quartz (silicon(IV) oxide) in P3221, nearest-neighbor Al_Si–C_O pair, charge +3, atom: O with 1 C at 1.12 Å, part of the defect by r2SCAN ΔSCF (remark: such values missed their lab check) → initial-state contribution to the O 1s core-level shift relative to the perfect crystal 6.93 eV
bare (0001) surface of α-Al2O3, surface O atom (bonded to 3 Al, and to Ti of the adsorbate; level with the adsorbate-free surface's top heavy atom; one of 3 alike) beside reacted TiI4 (split into I3Ti (on Al and O) and I (on Al)), θ = 0.73 nm⁻² by r2SCAN ΔSCF on r2SCAN+rVV10 geometries (remark: its lab check passed, but had no case like this; other products may be lower) → O 1s CLS in the initial-state approximation, relative to the substrate peak 1.98 eV
Si(100)-(2×1), with one H on each dimer atom, O atom (in C3CoNO4; bonded to C; one of 3 alike) of reacted Co(CO)3(NO) (inserted into a surface Si-Si bond), coverage 0.85 per nm² by r2SCAN ΔSCF on r2SCAN+rVV10 geometries (remark: not checked against measurements; other products may be lower) → ΔBE_initial(O 1s) vs. O bonded to C in Co(CO)3(NO)(g) -0.32 eV